DFT results

With r2SCAN, we obtain for Ga solute in Al3Sc (Pm-3m) (chemical-potential range limited by precipitation of the pure elements or by vacancies forming spontaneously, without other compounds as competing phases) (remark: this method missed its lab check) an equilibrium activation energy for diffusion by the Al vacancy mechanism, relative to its most stable site (Al-rich limit) of 2.55 eV and an equilibrium activation energy Q for diffusion via Al vacancies in the Sc-rich limit, measured from its lowest-energy site of 1.89 eV.

With DD-RSH-CAM, we obtain for K in an interstitial position (K_i) in CuAu-ordered GaAlAs2 (P-4m2) (ordered alloy) a dNN(K–Ga) at q = +1 of 2.72 angstrom.

With r2SCAN+rVV10, we obtain for an otherwise clean buckled-dimer Ge(100)-p(2×2) slab with adsorbed atomic H (surface coverage 0.78 /nm²) a Q_Bader(adsorbate), net of -0.31 e, a vacuum level shift ΔE_vac due to adsorption of -0.01 eV and an adsorbate spin magnetic moment from Hirshfeld partitioning (absolute value) of 0.00 μ_B.

Calculations on gaseous TiCp(NH2)2 (name: diamido(cyclopentadienyl)titanium) with binary-encounter-Bethe (BEB) theory on Hartree-Fock orbitals with an ωB97M-V threshold (remark: not checked against measurements; Hartree-Fock's electronic state may differ from DFT's) yield an electron-impact TICS at 8 eV of 0.884 Å², an electron-impact TICS at 10 eV of 2.01 Å², an electron-impact TICS at 12 eV of 3.52 Å², an electron-impact TICS at 15 eV of 5.64 Å², an electron-impact TICS at 20 eV of 9.79 Å² and an electron-impact TICS at 30 eV of 15.7 Å².

With ωB97M-V/SMD//B3LYP-D4, we obtain for H3PO4-induced Si–N scission of Si(NHSiH3)(OSiH3)(OH)-NHSiH3 (SiON cluster model) in water (3 additional explicit H₂O, etchant at 1 mol L⁻¹, associative reaction path) (remark: this method missed its lab check; the change with temperature is unreliable; ωB97M-V's Si-N barriers are far below those from measured etch rates) a Gibbs free energy of activation ΔG‡ at 80 °C for the greatest climb from the reactants or any previously reached minimum of 58.4 kJ/mol, a log10 of the reaction rate per bond in 1/s from the Eyring equation at 80 °C with 1 M etchant of 4.2, a Gibbs free energy of activation ΔG‡ at 160 °C for the greatest climb from the reactants or any previously reached minimum of 77.8 kJ/mol and a log10 of the reaction rate per bond in 1/s from the Eyring equation at 160 °C with 1 M etchant of 3.6.

Calculations on interstitial Cl in amorphous InGaZnO4 of low density (5.24 g/cm³) (at a site where it rests at charge -1 as a chloride ion, with Cl bonded to Zn at 2.37 Å, Zn at 2.53 Å, Fermi level at the conduction band minimum, against ½Cl2) with HSE06 (remark: a learned potential made the glass; not checked against measurements; one site in one model) yield a formation energy of the defect in the -1 charge state of -1.99 eV.

With HSE06-D3(BJ)//r2SCAN+rVV10, we obtain for the reaction HfCpCl3 → Hf(C5H5)Cl2* + Cl* (with one of the surface's OH pulled off it and onto the Hf in the product's settled form; HfCpCl3 = trichloro(cyclopentadienyl)hafnium) on OH-terminated amorphous Al2O3 (7.2 OH nm⁻²) (supercell area of 1.11 nm²) (remark: r2SCAN+rVV10 missed its lab check on barriers; includes a surface proton's move; one patch of a glass that a learned potential made; other bonds change too; the saddle may be that of another motion; the slab has a lower form) an Ea from the adsorbed state of 0.95 eV.

With r2SCAN+rVV10//rev-vdW-DF2, we obtain for SiN adsorbed on Mo(110) (remark: the same calculation in rev-vdW-DF2 missed its lab check) a formation energy (gas-phase references: NH3, SiH4, H2) of -1.61 eV.

Calculations on gaseous WO2(NMe2) (name: (dimethylamido)dioxotungsten) with ωB97X-D3(BJ) yield a W(center)–O(ligand) distance of 1.714 angstrom, a W–N separation of 1.927 angstrom, a bond angle ∠(N–W–O) of 118 degrees and a ∠O–W–O of 117 degrees.

Calculations on a C atom (in C3H7ClSi; bonded to 2 H, C and Si) of the adsorbed product of the step O-H* + O-Si(nPr)Cl2* → (O)2Si(nPr)Cl* + HCl (earlier: Si(nPr)Cl3 binds at O-H and loses Cl as HCl) on amorphous SiO2 with a surface OH density of 4.1 nm⁻² (at a coverage of 0.69/nm²) with HSE06 ΔSCF on r2SCAN+rVV10 geometries (remark: its lab check passed, but had no case like this; one small patch, and a learned potential made the glass; the surface is metastable, as it has a lower form; the product may have lower forms) yield a C 1s core-electron binding energy (CEBE) from the adsorbate-free substrate's vacuum level on a scale anchored to one measured line of 290.27 eV.

With PBEsol + a Boltzmann size-effect model, we obtain for beta-WB (Cmcm) (averaged over orientations, single crystal with fully diffuse surfaces) (remark: not checked against measurements; its bulk resistivity comes from a calculation that missed its lab check) a resistivity of a 5 nm wide square wire at 295 K of 27.7 μΩ cm, a resistivity of a 10 nm wide square wire at 295 K of 20.3 μΩ cm, a resistivity of a 20 nm wide square wire at 295 K of 16.6 μΩ cm and a resistivity of a 50 nm wide square wire at 295 K of 14.5 μΩ cm.

Calculations on Pt on Se's site in free-standing monolayer 2H-WSe2 with HSE06 (remark: such sites, shapes and spins missed their lab check) yield a net magnetic moment from spin at q = 0 of 0.0 μ_B, a minimum Pt–W distance for defect charge 0 of 2.62 angstrom, an atomic charge of Pt by Bader partitioning, total charge 0 of -0.55 e, a net magnetic moment from spin at q = -1 of 1 μ_B, a minimum Pt–W distance for defect charge -1 of 2.58 angstrom and an atomic charge of Pt by Bader partitioning, total charge -1 of -0.62 e.

Calculations on *AlH(CH3)2Br + *TaBr4 → *Ta(CH3)Br4 + *AlH(CH3)Br on Al-terminated Al3Ta(110) with optB88-vdW//rev-vdW-DF2 (remark: the same calculation in rev-vdW-DF2 missed its lab check; a lower path, on which other bonds change too, may exist; only an estimate, as no saddle converged) yield an ETS − EIS, with the reactants adsorbed separately as the initial state of 2.25 eV.

Calculations on Sn incorporated on the Pb sublattice (SnPb) in tetragonal PbTiO3 (P4mm) with DD-RSH-CAM yield a trap level Et − Ev (+2/0) of 1.27 eV and a trap depth Ec − Et (+2/0) of 2.61 eV.

Calculations on the gas-phase dissociative ionization e⁻ + BCl2(OtBu) → BCl2⁺ + OtBu + 2 e⁻ with r2SCAN-D4//ωB97X-D3(BJ) (remark: not checked against measurements) yield a thermochemical threshold Eth(0 K) of 12.94 eV.

Calculations on TiAl (P4/mmm) (L10 structure, in tension along [001], other stresses relaxed) with PBEsol (remark: past the first instability in r2SCAN) yield a true tensile stress σ at ε = 20% of 22.6 GPa, a true tensile stress σ at ε = 22.5% of 24.8 GPa, a true tensile stress σ at ε = 25% of 26.5 GPa, a true tensile stress σ at ε = 27.5% of 27.8 GPa, a true tensile stress σ at ε = 30% of 28.8 GPa and a true tensile stress σ at ε = 32.5% of 29.5 GPa.

Calculations on the Al atom at the [1-210]-axis symmetric tilt grain boundary on the (10-11) plane of hcp Ru (solute coverage of one atom per 0.66 nm²) with RPBE (remark: the same calculation in r2SCAN missed its lab check) yield a lowest segregation energy, referenced to a substitutional site in bulk Ru (negative values favour segregation) of -0.46 eV.

Calculations on polar orthorhombic Hf0.5Zr0.5O2 (space group Pca2₁) ((001) layer under equibiaxial strain of +1%, one Hf16Zr16O64 special quasi-random cell, domain-wall-free switching through Pbcm with oxygen displaced across the cation layers) with r2SCAN+rVV10 (remark: not checked against measurements) yield a ferroelectric switching energy barrier of 151.5 meV per formula unit and a spontaneous polarisation along c, taken as half the switched charge of 68.5 μC/cm².

Calculations on the ligand-exchange equilibrium [Si(OH)4] + C6H5NO2 ⇌ [Si(C6H4NO2)(OH)3] + H2O in water (ligand, in any protonation state: picolinate) with r2SCAN-D4/SMD//B3LYP-D4 with 12 explicit outer waters (remark: not checked against measurements, and ωB97M-V/SMD's mean absolute error on binding constants is 1.8 log units) yield a log_10 K (25 °C) of -7.1.

Calculations on a Ga dangling bond (backed by three N) with added Cl near the interface of SiO2 on the polar faces of GaN (0.7 Å into the GaN from interface 1, the Ga face, (0001), of GaN against SiO2) with HISS (remark: one site in one model; the site was built around H, so may be tight; a lower structure may be missing; the passivant also bonds to other atoms; not checked against measurements) yield a passivation energy ΔE_pass w.r.t. molecular Cl2 at EF − E_VBM = Eg/2 in GaN (< 0 if exothermic) of -1.07 eV and a passivation reaction energy (negative if exothermic) from HCl, releasing 1/2 H2 (Fermi level at mid-gap of GaN) of -0.05 eV.

With r2SCAN+rVV10, we obtain for rearranged, initially bare β-Si3N4(0001) with 0.7 N/nm² each replaced by 3 F (cell area 1.50 nm²) (remark: a rebuilt layer, which a real surface needn't reach) a mean Bader charge per added fluorine atom bonded to 1 Si of -0.87 e and a d_F-Si (avg.), added F bound to 1 Si of 1.574 angstrom.

With HSE06, we obtain for tetragonal (P42/nmc) Hf0.5Zr0.5O2 with La on 6.25% of the cation sites, Al on 6.25% of the cation sites and compensating vacancies on 3.12% of the O sites (stress-free, one quasi-random Hf14Zr14La2Al2O62 cell) (remark: not checked against measurements; the tetragonal cell is distorted, and is tetragonal only on average) an orientationally averaged ε∞ of 4.43.

With PBE0-D3(BJ)//ωB97X-D3(BJ), we obtain for the gas-phase DEA reaction H3PO3 + e⁻ → HOPHO2 + H⁻ (parent molecule: phosphonic acid) (remark: not checked against measurements) a thermochemical threshold Eth(0 K) of 4.06 eV.

Calculations on the reaction H2O + SiH(OH)(GeH3)2 → Si(OH)2(GeH3)2 + H2 in aqueous solution (1 M undissociated species in pure water, implicit solvent only) with ωB97M-V/C-PCM//B3LYP-D4 (remark: checked against only a few measurements) yield a Gibbs free energy of reaction at 25 °C of -83.6 kJ/mol.

With ωB97M-V//ωB97X-D3(BJ), we obtain for the gas-phase dissociative ionization e⁻ + Mo(CO)4(SMe2) → Mo(CO)4 + Me2S⁺ + 2 e⁻ (remark: not checked against measurements) a thermochemical threshold Eth(0 K) of 9.93 eV.

With HSE06 on r2SCAN geometries, we obtain for interstitial H (charge 0; as H on metal; nearest metals Zn at 1.7 Å, Zn at 2.3 Å, Ga at 2.9 Å, Ga at 3.2 Å and Ga at 3.3 Å) in In-Ga-Zn oxide (amorphous, 3:2:1 metal atomic ratio) (remark: not checked against measurements; a learned potential made the glass; the structure isn't a minimum in HSE06; this form is never the stable one in HSE06) an overall ESR hyperfine broadening from In, Ga and H nuclei (standard deviation σ) of 16.8 mT, a standard deviation σ of the entire In, Ga and H hyperfine pattern in ESR after removing the nucleus with the largest contribution of 3.9 mT and a spin participation ratio (as a fraction of a cell of about 170 atoms) of 0.032.

Calculations on a substrate-free layer, 2.34 nm thick, parallel to the (110) plane of Ta (Im-3m) (10-monolayer film, J ∥ [001], 300 K) with RPBE on rescaled r2SCAN geometries (remark: not checked against measurements) yield a conductance per unit width in the ballistic limit of 49.5 G₀/nm, a specific ballistic conductance Gb/A of 1.62 ×10¹⁵ S/m², a bulk-normalized ballistic conductance per area of 0.932 and a conductivity normalised by its bulk value at the same constant τ of 0.839.

Calculations on an O atom (bonded to 3 In and 1 Zn; 2.65 Å from the defect) at interstitial H (charge -1; as H on metal; nearest metals Ga at 1.6 Å, Zn at 2.0 Å, In at 2.7 Å, Zn at 3.0 Å and Zn at 3.3 Å) in amorphous In-Ga-Zn oxide (In:Ga:Zn = 4:2:3) with r2SCAN (remark: not checked against measurements; a learned potential made the glass; usually not the lowest form at this charge; without the cell's charged background, about 0.2 eV higher per unit of positive charge; with the core hole its sign may differ) yield an O 1s XPS binding energy shift (initial-state approximation) referenced to the mean of all O sites in the defect-free film of -0.47 eV and an initial-state contribution to the O 1s binding energy shift, referenced to the same atom with no defect present of -0.17 eV.

Calculations on P-substituted SiGe (F-43m, Ge-site dopant fraction 6.25%, dopant concentration 1.5×10²¹ cm⁻³) (ordered alloy phase, periodic dopants in the neutral charge state, undoped r2SCAN lattice vectors, spin-orbit effects omitted) with TASK on r2SCAN geometries (remark: the same calculation in HSE06 missed its lab check; the sampled k-points may miss some valleys) yield an EF − EV of 1.440 eV, a m*_opt (electrons) of 0.389 mₑ and a plasma energy Ep without background dielectric screening of 2.28 eV.

With ωB97X-D3(BJ), we obtain for gaseous SiH2ClOCH3 a permanent electric dipole moment (μ) of 1.58 D.

With LDA, we obtain for wurtzite AlN with Ti on 8.33% of the cation sites and C on 8.33% of the anion sites (cell and ions relaxed to zero stress, one Al44Ti4C4N44 SQS cell, single ferroelectric domain) (remark: not checked against measurements) an elastic constant C11 of 374 GPa, an elastic constant C12 of 149 GPa, an elastic constant C13 of 123 GPa, an elastic constant C33 of 314 GPa and an elastic constant C44 of 111 GPa.

With PBEsol, we obtain for the polar Pca2₁ phase of HfO2 with 6.25 cat.% Nd and compensating vacancies on 1.56% of O sites (film orientation (111), -2% biaxial strain, Hf30Nd2O63 simulation cell, one quasi-random structure) (remark: not checked against measurements) a cell length a of 5.206 angstrom, a lattice constant b of 5.018 angstrom and a c-axis lattice constant of 5.071 angstrom.